First-principles data

DFT (LDA) gives a neutral V<sub>Te</sub> center (site 3 of 4) in MgCd<sub>7</sub>Te<sub>8</sub> (space group Fmm2, no. 42) (32-atom cell) a calculated largest spacing between adjacent energy levels near the Fermi level of 1.055 eV and a calculated energy separation between the highest filled and lowest empty states of 1.055 eV. BEEF-vdW predicts that PtAuMgAg (space group P2/m, no. 10) (remark: doubtful: it includes the strain energy of another functional's geometry) has an alloy formation enthalpy from the R-3m parent compounds PtAuAg<sub>2</sub> and PtAuMg<sub>2</sub> of -45.10 meV atom⁻¹. DFT (r2SCAN) predicts that the (010) surface of Si3CSn2 (space group Cm) (3.8 Å film) has a calculated bandgap energy of 0.86 eV. r²SCAN+SOC predicts that a neutral Zr-on-V antisite (next to 8 Si, 2 Ti and 2 V) in ZrTi3V2Si6 (space group Pm) (24-atom cell) has a DOS within ~0.4 eV of E<sub>F</sub> of 0.580 states/eV per atom. DFT (r2SCAN) gives Ag<sub>2</sub>Al (space group Cm, no. 8) a DOS within ~0.4 eV of E<sub>F</sub> of 0.261 states/eV per atom. DFT-PBEsol predicts that a neutral V<sub>Nb</sub> center (site 1 of 5) in Nb<sub>12</sub>PtSn<sub>3</sub> (space group Pmmm, no. 47) (32-atom cell, from the pure elements) has a formation energy E<sub>f</sub> of 2.45 eV. EV93 predicts that the (001) facet of LaY<sub>4</sub>P<sub>5</sub> (space group Immm, no. 71) (10.0 Å film) has a WF of 3.30 eV. DFT (LDA) gives a free-standing 2D crystal of H<sub>2</sub>Cd<sub>2</sub>O<sub>3</sub> (space group P-3m1, no. 164) (2 layers) an electron affinity of 3.23 eV. SOGGA predicts that a neutral Vac<sub>O</sub> center (next to 2 Hf) in Ba<sub>3</sub>Hf<sub>2</sub>VO<sub>9</sub> (space group P-3m1, no. 164) (30-atom cell) (remark: doubtful) has a DOS within ~0.4 eV of E<sub>F</sub> of 0.285 states/eV per atom. DFT (LDA) predicts that a neutral H<sub>i</sub> center in CaGe<sub>3</sub>S<sub>4</sub> (space group Pm, no. 6) (32-atom cell, from the pure elements) (remark: doubtful: it includes the strain energy of another functional's geometry) has a formation energy E<sub>f</sub> of 0.78 eV. PET-OMAD-S (machine-learned potential) predicts that the (110) facet of Ta<sub>2</sub>CN (space group Cmc2<sub>1</sub>, no. 36) (12.4 Å film) has a γ<sub>surf</sub> of 2.89 J/m2. Measurements on ZnTe (cubic, F-43m) find an electron affinity of 3.5 eV. PBEsol+D3(BJ) predicts that a free-standing 2D crystal of ZnTe (zinc telluride) (space group R-3m, no. 166) (2 layers) has an electron affinity of 4.29 eV. r²SCAN+D3(BJ)-ATM gives a neutral Vac<sub>W</sub> center in Ta<sub>2</sub>W<sub>2</sub>VC<sub>5</sub> (space group I4/mmm, no. 139) (50-atom cell, from the pure elements) (remark: doubtful: it includes the strain energy of another functional's geometry) a formation energy E<sub>f</sub> of 0.85 eV. hybrid DFT (HSE06) predicts that the (110) facet of Co<sub>2</sub>ZnSi (space group P4/mmm, no. 123) (3.8 Å film) has a WF of 4.70 eV. BLYP predicts that a Sn<sub>As</sub> center (site 2 of 2) in Sc<sub>8</sub>As<sub>3</sub>Se<sub>4</sub> (space group C2/m, no. 12) (1 in 6) has a DOS within ~0.4 eV of E<sub>F</sub> of 0.530 states/eV per atom. hybrid DFT (HSE06) gives a Mn<sub>In</sub> center in hexagonal gadolinium indate (1 in 6) a calculated largest spacing between adjacent energy levels near the Fermi level of 3.072 eV, a calculated energy separation between the highest filled and lowest empty states of 3.072 eV, a M<sub>tot</sub> per cell of 46 μ_B and a highest spin moment of any atom of 6.844 μ_B.